{"formula": "BaMn2Pb2", "sg": "No. 139", "case": "using the BaMn2Sn2 cell parameters", "xc": "r2SCAN", "total magnetic moment per atom [Bohr magnetons per atom]": 0.00}
{"formula": "CuPd5", "sg": "No. 65", "xc": "r2SCAN", "cell parameter a [angstrom]": 3.866, "b lattice parameter [angstrom]": 11.64, "lattice parameter c [angstrom]": 3.854, "ρ_calc [g cm⁻³]": 11.41, "⟨d_NN⟩ [angstrom]": 2.705, "minimum distance from Cu to its nearest neighbors [angstrom]": 2.704}
{"formula": "AuLiO4Sr2", "sg": "No. 123", "xc": "MS2", "theoretical E_g (direct) [eV]": 1.850}
{"formula": "C2CdFeO6", "sg": "No. 148", "case": "ferromagnetic order", "xc": "HSE06", "total magnetic moment per atom [Bohr magnetons per atom]": 0.40}
{"formula": "Br2Li4O", "sg": "No. 139", "case": "(110) in-plane biaxial strain of +2%", "xc": "HSE06", "theoretical bandgap [eV]": 5.89}
{"formula": "CdHgZn2Te4", "sg": "Cm", "case": "-1% biaxial strain in the (001) plane", "xc": "Stillinger-Weber (force field)", "strain-induced change in total energy [meV atom⁻¹]": 1.407, "average of the two in-plane principal stresses (tension taken as positive) [GPa]": -0.730}
{"formula": "AlAsGa6P6", "sg": "No. 160", "case": "P = 2 GPa", "xc": "PBEsol", "volume per atom [Å³/atom]": 20.0}
{"formula": "Se5Sn2TeZr", "sg": "No. 156", "xc": "HSE06", "theoretical bandgap [eV]": 0.00}
{"formula": "Ru2PtNiAl4", "sg": "P4mm", "xc": "HISS+SOC", "volume per atom [Å³/atom]": 13.0}
{"formula": "Be2SSe2Zn", "sg": "No. 36", "xc": "PBEsol", "theoretical bandgap [eV]": 3.06}
{"formula": "C2H7ClN4O4Se", "sg": "No. 2", "xc": "HISS", "theoretical E_g (direct) [eV]": 4.455}
{"formula": "BrH3Pb", "sg": "No. 36", "case": "P = 2.5 GPa", "xc": "HSE06+D3", "first-shell Br bond distance (max.) [angstrom]": 2.984, "volume change [%]": -16.58}
{"formula": "AtIn", "sg": "No. 225", "xc": "LDA", "volume per atom [Å³/atom]": 39.6}
{"formula": "Ag2HgSe3SiTe", "sg": "No. 8", "xc": "PET-OMat-S (machine-learned potential)", "Hill shear modulus [GPa]": 14.20, "Young's modulus (Voigt–Reuss–Hill average) [GPa]": 38.27, "Poisson's ratio (Hill)": 0.347, "isotropic aggregate V_P [km/s]": 3.184, "polycrystalline transverse sound velocity [km/s]": 1.541, "θ_D from the mean sound velocity [K]": 169.7}
{"formula": "Al2HfNi4Sc", "sg": "No. 187", "xc": "TM", "theoretical bandgap [eV]": 0.00}
{"formula": "Au2Nb3", "sg": "No. 139", "case": "under uniaxial strain of +3% in the [001] direction, other dimensions fixed", "xc": "LAK", "DOS within ~0.2 eV of E_F [states/eV per atom]": 0.686}